crystal & symmetry & system & functional & remark & activation energy of diffusion with equilibrium vacancies, Ta-rich [eV] & activation energy of diffusion with equilibrium vacancies, C-rich [eV] \\
\hline
TaC & Fm$\bar{3}$m, cubic & vacancy-assisted Au migration, C-site species + V_C pair, chemical-potential range cut off by elemental precipitation or spontaneous vacancies, stability against other compounds not imposed & optB86b-vdW on r²SCAN geometries & the same calculation in r2SCAN missed its lab check; diffusion in real samples may be far faster & 3.39 & 3.99 \\